Simulation summary

compound	case	functional	remark	log10 of the reaction probability per collision from the gas (300 °C, if the layer doesn't block it)
dissociation of adsorbed HCOOH into adsorbed HCO and OH on Mo(110) with 2.3 cyclopentadienyl (Cp) per nm² already adsorbed	cell cross-section 1.75 nm^2	harmonic transition-state theory on optB88-vdW//rev-vdW-DF2	the same calculation in rev-vdW-DF2 missed its lab check on clean surfaces' barriers; any barrier to entering the layer is left out	0.0
HI(ads) → H(ads) + I(ads) over Ru(0001) at 2.9 nm⁻² PF3 precoverage	cell cross-section 1.02 nm^2	harmonic transition-state theory on r2SCAN+rVV10//rev-vdW-DF2	the same calculation in rev-vdW-DF2 missed its lab check on clean surfaces' barriers; any barrier to entering the layer is left out; the saddle is mainly another motion than the bond's breaking	0.0
step BH3* → BH2* + H* on hfac-precovered Rh(211) (1.7 hfac/nm²)	1.78 nm² cell, hfac: hexafluoroacetylacetonate	harmonic transition-state theory on optB88-vdW//rev-vdW-DF2	the same calculation in rev-vdW-DF2 missed its lab check on clean surfaces' barriers; the layer has a lower arrangement that the search missed; the search may have missed a lower arrangement of the layer; any barrier to entering the layer is left out	0.0